Computed values

## UCuBi$_{2}$ (No. 129), (100) slab, 4.5 Å thin film
HSE06 results
remark: not the ground state
largest spin moment on one atom: 2.622 μB

## Zr4AsN2S (P-6m2), (11-20) surface, 5.1 Å film
vdW-DF2 results
remark: doubtful: it includes the strain energy of another functional's geometry
surface energy: 1.28 J/m2

## GaPS3Se (P1)
SOGGA11-X results
calculated band gap: 5.07 eV

## TiRhCoZn (F-43m), neutral Co-on-Zn antisite, 32-atom cell
optB86b-vdW results
density of states within about 0.4 eV of the Fermi level: 0.467 states/eV per atom
spin polarisation near the Fermi level: -22.31 %
net spin moment of the cell: 2.575 μB
largest spin moment on one atom: 1.659 μB

## δ-WN, La atom occupying a W lattice site, substitution level 1/18
vdW-DF2 results
remark: doubtful: it includes the strain energy of another functional's geometry
substitution energy: -3.32 eV

## Y$_{3}$Sc$_{7}$ (No. 12)
HISS results
calculated band gap: 0.00 eV

## NiCr2Te4 (I41/amd)
r2SCAN results
remark: doubtful
density of states within about 0.4 eV of the Fermi level: 0.586 states/eV per atom
spin polarisation near the Fermi level: 41.11 %
largest spin moment on one atom: 3.216 μB

## ZrAuZn$_{4}$ (No. 191), neutral Zr vacancy defect, vs. pure elements, 36 atoms/cell
r2SCAN results
defect formation energy: 2.22 eV

## PtSnMoS$_{6}$ (No. 149), freestanding sheet, 3 layers thick
LDA results
remark: doubtful: the cells may differ in a second way, such as a distortion that only some of them made, so their differences needn't come from the stated change
ionization energy: 6.03 eV

## Sc3Cu2Zn3 (P-62m)
optPBE-vdW results
density of states within about 0.4 eV of the Fermi level: 0.837 states/eV per atom

## Mn$_{2}$CoSn (No. 216), Zn atom occupying a Mn lattice site (next to 4 Co and 4 Mn), substitution level 1/16
HSE03 results
density of states within about 0.4 eV of the Fermi level: 0.187 states/eV per atom
spin polarisation near the Fermi level: 40.46 %
net spin moment of the cell: 67.01 μB
largest spin moment on one atom: 3.920 μB

## Zr$_{8}$NO$_{2}$ (No. 164), (10$\bar{1}$0) slab, 5.8 Å thin film
r2SCAN results
calculated band gap: 0.00 eV